DFT results

compound; case; theory; remark; I_IR per cell (E ⊥ surface) [km/mol]
amorphous SiO2 with 4.1 OH per nm²; "band of the bend of CH bonded to two C and Hf (the 5th highest in wavenumber of 6 such; 2 modes per cell) at the reacting site after the step O-H* + O-Hf(C5H5)(NMe2)2* → (O)2Hf(C5H5)(NMe2)* + HNMe2 (earlier: HfCp(NMe2)3 binds at O-H and loses NMe2 as HNMe2), 1.5 nm² cell"; DFT-PBEsol; "not checked against measurements; one small patch, and a learned potential made the glass; the product may have lower forms"; 0.8
clean Si(001)-(2×1) surface; band of the bend of SiH bonded to C and two Cl (2 modes per cell) at the reacting site after the step SiH2Cl2(g) → SiHCl2* + H* (at the two atoms of one dimer (bare Si and bare C)), computational cell 2.4 nm² in area; rev-vdW-DF2; "not checked against measurements; the product may have lower forms"; 47